Calculated properties

At the DFT-HSE06 level, Cs2Au2HfSe4 [C222] (constrained to the Cs2Ag2HfSe4 lattice) shows a calculated smallest direct gap of 2.204 eV.
At the DFT-HSE06 level, CaB2O3F2 [P31m] shows a calculated smallest direct gap of 8.768 eV, an elastic constant C11 of 233.5 GPa, an elastic constant C12 of 72.29 GPa, an elastic constant C13 of 2.75 GPa, an elastic constant C33 of 125.7 GPa and an elastic constant C44 of 2.17 GPa.
At the DFT-PBEsol level, CuAlSnSe4 [Imma] (remark: doubtful: the gap is so narrow that the bands may be crossed or inverted) shows a calculated smallest direct gap of 0.221 eV.
At the GLLB-SC level, K4Li2AlGaP4 [I222] (-1.5% biaxial strain in the (001) plane) shows a calculated smallest direct gap of 3.489 eV.
According to GW (G0W0 from r2SCAN), antiperovskite Ca3SnO has a calculated smallest direct gap of 0.791 eV.
At the DFT-r2SCAN level, Cd2Be4Se3Te3 [P3m1] (+1.6% biaxial strain in the (0001) plane) shows a calculated smallest direct gap of 1.049 eV.
According to GW (G0W0 from HSE06), BaCaAl4Se4Te4 [C222] has a calculated smallest direct gap of 3.934 eV and a median energy of the optical transitions of 6.681 eV.
According to rVV10, C18H22P2O4 [P-1] has a calculated smallest direct gap of 3.031 eV.
At the DFT-HSE06 level, Cd4Zn2S3Te3 [Cm] (+1% biaxial strain in (001), no Poisson relaxation) shows a calculated smallest direct gap of 0.996 eV, an energy relative to the unstrained cell of 1.608 meV/atom and a mean in-plane stress, positive in tension of 1.149 GPa.
At the SCAN level, BaTiAs2O8 [C2/m] shows a calculated smallest direct gap of 3.092 eV.
At the DFT-PBEsol level, BaSrAg2P2 [P-3m1] (remark: doubtful: the gap is so narrow that the bands may be crossed or inverted) shows a calculated smallest direct gap of 0.355 eV.
At the HISS+SOC level, C6H6BrNO [P21] shows a calculated smallest direct gap of 5.179 eV.